{"formula": "V₅NbGe₂C", "sg": "Amm2, orthorhombic", "xc": "r2SCAN meta-GGA", "shear modulus μ [GPa]": 108, "E [GPa]": 274}
{"formula": "AlGaNi₃", "sg": "R3̄m, rhombohedral", "xc": "r2SCAN meta-GGA", "shear modulus μ [GPa]": 47, "E [GPa]": 130}